{"compound": "Ta-Al compound TaAl3", "space_group": "No. 139", "system": "TiAl3-type (D022) structure, pulled in tension along [100] under a constant hydrostatic pressure of 8 GPa, other stresses allowed to relax, with stress and strain zeroed at the pressurized state", "method": "r2SCAN", "remark": "past the first instability in r2SCAN", "[010] lateral strain at a longitudinal tensile strain of 13.8% [%]": -5.8, "[010] lateral strain at a longitudinal tensile strain of 14.5% [%]": -6.3, "[010] lateral strain at a longitudinal tensile strain of 15% [%]": -7.0, "[010] lateral strain at a longitudinal tensile strain of 15.3% [%]": -7.4, "[010] lateral strain at a longitudinal tensile strain of 15.6% [%]": -7.8, "[010] lateral strain at a longitudinal tensile strain of 16.2% [%]": -18.0}
{"compound": "Mo", "space_group": "Im-3m", "system": "ordered alloy with Sb on 1 of 16 Mo sites, neutral Mo15Sb cell of symmetry Pm-3m, in tension along [100], other stresses relaxed", "method": "r2SCAN", "transverse strain perpendicular to the loading direction and to [010] at 13.7% tensile strain [%]": -4.1, "transverse strain perpendicular to the loading direction and to [010] at 15% tensile strain [%]": -4.6, "transverse strain perpendicular to the loading direction and to [010] at 17.5% tensile strain [%]": -5.6}
{"compound": "GaN (gallium nitride)", "space_group": "No. 186", "system": "ordered substitutional alloy with Si occupying 1/8 of the Ga sites, wurtzite phase, neutral Ga7SiN8 cell with P3m1 symmetry, under uniaxial tensile stress in the [0001] direction", "method": "r2SCAN", "transverse strain perpendicular to the loading direction and to [2-1-10] at 12.5% tensile strain [%]": -2.0, "transverse strain perpendicular to the loading direction and to [2-1-10] at 13.1% tensile strain [%]": -2.0, "transverse strain perpendicular to the loading direction and to [2-1-10] at 13.8% tensile strain [%]": -2.1, "transverse strain perpendicular to the loading direction and to [2-1-10] at 15% tensile strain [%]": -2.0}
{"compound": "Cu", "space_group": "Fm-3m", "system": "ordered alloy with Os on 1 of 16 Cu sites, neutral Cu15Os cell of symmetry Im-3m, in tension along [110], other stresses relaxed", "method": "r2SCAN", "remark": "run without spin, though a magnetic state lies lower at the highest stress", "transverse strain perpendicular to the loading direction and to [001] at 1% tensile strain [%]": 0.2, "transverse strain perpendicular to the loading direction and to [001] at 2.5% tensile strain [%]": 0.5, "transverse strain perpendicular to the loading direction and to [001] at 5% tensile strain [%]": 1.2, "transverse strain perpendicular to the loading direction and to [001] at 6.2% tensile strain [%]": 1.7, "transverse strain perpendicular to the loading direction and to [001] at 6.7% tensile strain [%]": 1.9, "transverse strain perpendicular to the loading direction and to [001] at 7.5% tensile strain [%]": 2.3}
{"compound": "GaSb (gallium antimonide)", "space_group": "No. 216", "system": "under uniaxial tension along [210], all other stress components relaxed", "method": "r2SCAN", "transverse strain perpendicular to the loading direction and to [001] at 15% tensile strain [%]": -0.7, "transverse strain perpendicular to the loading direction and to [001] at 17.5% tensile strain [%]": -0.7, "transverse strain perpendicular to the loading direction and to [001] at 20% tensile strain [%]": -0.5, "transverse strain perpendicular to the loading direction and to [001] at 22.5% tensile strain [%]": -0.2, "transverse strain perpendicular to the loading direction and to [001] at 25% tensile strain [%]": -0.1, "transverse strain perpendicular to the loading direction and to [001] at 27.5% tensile strain [%]": 0.0}
{"compound": "GaAs", "space_group": "F-43m", "system": "ordered alloy with B on 1 of 8 Ga sites, neutral Ga7BAs8 cell of symmetry F-43m, in tension along [111], other stresses relaxed", "method": "r2SCAN", "remark": "the structure may change to another form before the highest stress", "transverse strain perpendicular to the loading direction and to [1-10] at 10% tensile strain [%]": -1.2, "transverse strain perpendicular to the loading direction and to [1-10] at 12.5% tensile strain [%]": -1.4, "transverse strain perpendicular to the loading direction and to [1-10] at 13.8% tensile strain [%]": -1.4, "transverse strain perpendicular to the loading direction and to [1-10] at 15% tensile strain [%]": -1.5, "transverse strain perpendicular to the loading direction and to [1-10] at 17.5% tensile strain [%]": -1.5, "transverse strain perpendicular to the loading direction and to [1-10] at 20% tensile strain [%]": -1.5}
{"compound": "Al3Sc", "space_group": "Pm-3m", "system": "L12 structure, under a constant hydrostatic tension of 2 GPa, in tension along [100], other stresses relaxed, stress and strain counted from the hydrostatic state", "method": "r2SCAN", "transverse strain perpendicular to the loading direction and to [010] at 1% tensile strain [%]": -0.1, "transverse strain perpendicular to the loading direction and to [010] at 2.5% tensile strain [%]": -0.3, "transverse strain perpendicular to the loading direction and to [010] at 5% tensile strain [%]": -0.6, "transverse strain perpendicular to the loading direction and to [010] at 7.5% tensile strain [%]": -0.9, "transverse strain perpendicular to the loading direction and to [010] at 10% tensile strain [%]": -1.2}
{"compound": "ZnS (zinc sulfide)", "space_group": "No. 186", "system": "wurtzite-type, stretched along [2-1-10] with transverse and shear stresses relaxed to zero", "method": "r2SCAN", "transverse strain perpendicular to the loading direction and to [0001] at 15% tensile strain [%]": -6.5, "transverse strain perpendicular to the loading direction and to [0001] at 17.5% tensile strain [%]": -7.6, "transverse strain perpendicular to the loading direction and to [0001] at 20% tensile strain [%]": -8.9, "transverse strain perpendicular to the loading direction and to [0001] at 22.5% tensile strain [%]": -10.2, "transverse strain perpendicular to the loading direction and to [0001] at 25% tensile strain [%]": -11.5, "transverse strain perpendicular to the loading direction and to [0001] at 27.5% tensile strain [%]": -12.9}